DFT results

compound, system, theory, mean length of the Ba–O bonds to the ligand's carboxyl donors [Å], mean bond length from Ba to the ligand's alcohol OH [Å], ⟨r(Ba–OH2)⟩ [Å], number of solute–outer water hydrogen bonds with the solute as donor, number of H-bonds accepted from outer-shell waters
[Ba(C₆H₅O₇)(H₂O)₅]− in water, "dodecahedral, singlet, ligand bound by 1 alcohol OH and 2 carboxyl O, protonated at coordinated alcohol O; ligand, in any protonation state: citrate", B3LYP-D4/C-PCM with 12 explicit outer waters, 2.769, 2.849, 2.865, 8, 10